With HSE06, we obtain for a silicon vacancy near the interface of SiO₂ with the two polar faces of 4H-SiC in model 3 (Si-terminated (0001) 4H-SiC/SiO₂ interface 1, site 5.8 Å from it on the 4H-SiC side, bonded to 4 C) (remark: one site in one model; the defect moves or rebonds away from this site; this method missed its lab check) a U_eff = E(q+1) + E(q−1) − 2E(q) at q = -1 of 0.18 eV.
With HISS, we obtain for V_N defect in the interface region of HfO₂ on GaN(0001) (1.5 Å deep in GaN from interface 1, the Ga-polar (0001) face of GaN in contact with HfO₂, 4-fold Ga coordinated) (remark: one site in one model; the defect moves or rebonds away from this site; includes a wider rearrangement of the stack; not converged with the cell's size; the same calculation in HSE06 missed its lab check) a U_eff = E(q+1) + E(q−1) − 2E(q) at q = +2 of -0.28 eV.
With HSE06, we obtain for an Al vacancy near the pseudomorphic Al₀.₅Ga₀.₅N/GaN(0001) interface (4.1 Å into Al₀.₅Ga₀.₅N from interface 1, Ga-face (0001) GaN against Al₀.₅Ga₀.₅N, site bonded to 4 N) (remark: one site in one model; the defect moves or rebonds away from this site; a broken-symmetry spin state; this method missed its lab check) a U_eff = E(q+1) + E(q−1) − 2E(q) at q = +1 of -0.08 eV.
With HSE06, we obtain for an O vacancy in the interface region of nitrided SiO₂ on Si(001) (4.0 Å from interface 1 in a-SiO₂, coordinated by 2 Si) (remark: one site in one model; this method missed its lab check) a U_eff = E(q+1) + E(q−1) − 2E(q) at q = +1 of -1.90 eV.